DFT results

We ran r2SCAN+rVV10 on N2/α-cristobalite SiO2(101) with 4.9 F nm⁻² (coverage 0.61 per nm², intact) and found that its d_min(N_ads···Si_surf), nonbonded is 3.52 Å and its largest change in N-N bond length on adsorption is 0.000 Å.